First-principles data

| compound | case | theory | remark | energy released per atom on forming the adsorbed cluster from free gas-phase atoms (positive if exothermic) [eV] |
|---|---|---|---|---|
| Ni_3 cluster on β-Si3N4(10-10) with 4.5 NH2 and 4.5 NH groups per nm² | lowest total energy among the structures sampled, no cluster-surface reaction | rev-vdW-DF2 | the same calculation in r2SCAN+rVV10 missed its lab check; may include a change of the surface itself; an atom lies within the surface; the program warned about an electronic state | 2.83 |
| Nb_5 on single-layer WS2 | lowest total energy among the structures sampled, no cluster-surface reaction | rev-vdW-DF2 | the same calculation in r2SCAN+rVV10 missed its lab check; the program warned about an electronic state | 4.93 |